Computed values

1. 4H-carborundum, carbon self-interstitial, 4H polytype, charge 0, spin 1, about Cs symmetry, nucleus: C with 4 Si at 1.86 to 1.89 Å, 2.77 Å from the atom with the most spin, mean of 2 alike: HSE ¹³C Fermi contact term a 11.9 MHz, ¹³C anisotropic hyperfine parameter b (A∥ = a + 2b) 1.70 MHz, integrated spin magnetization in the atom's Voronoi volume 0.031 electrons, atomic s spin population ρs (PAW sphere) 0.004 electrons, local p-channel spin population (PAW-sphere projection) 0.015 electrons